Formula & System & Functional & Remark & C_Q(¹⁷O) [MHz] \\
\hline
low-density a-InGaZnO4 (ρ = 5.24 g/cm³) & O atom (bonded to 1 In and 2 Zn; 2.81 Å from the defect) at an O vacancy (charge 0; the missing O was bonded to 2 Ga and 1 Zn; nearest metals Ga at 1.7 Å, Ga at 1.8 Å, Zn at 1.9 Å, Zn at 2.9 Å and Zn at 3.6 Å) & LAK on r²SCAN geometries & such values missed their lab check; a learned potential made the glass & 4.37 \\